First-principles data

## hydroxylated (101) face of α-cristobalite SiO<sub>2</sub> with 4.9 OH nm⁻² present as single silanols, band of the bend of OH bonded to Si (the lower in wavenumber of 2 such; one mode per cell) at the reacting site after the step O-HfCl3* + NH3 → O-HfCl2(NH2)* + HCl (earlier: HfCl4 binds at O-H and loses Cl as HCl), 1.6 nm² surface cell
rev-vdW-DF2 results
remark: not checked against measurements; the product may have lower forms
I<sub>IR</sub> per cell (E ⊥ surface): 97 km/mol